{"formula": "Mn2RhGe", "sg": "P4/mmm", "xc": "WC", "remark": "doubtful: the result may owe much to the strain of another method's geometry", "net magnetic moment μ [Bohr magnetons per atom]": 1.51}
{"formula": "CoMn3Ni4", "sg": "No. 123", "xc": "WC", "remark": "not the ground state", "net magnetic moment μ [Bohr magnetons per atom]": 1.01}
{"formula": "Cs2NiF5", "sg": "No. 123", "case": "-1.2% uniaxial strain along [001]", "xc": "PBEsol+U", "net magnetic moment μ [Bohr magnetons per atom]": 0.00}
{"formula": "Ba2LuFeO6", "sg": "No. 225", "xc": "LDA (VWN)+U", "remark": "not the ground state", "net magnetic moment μ [Bohr magnetons per atom]": 0.30}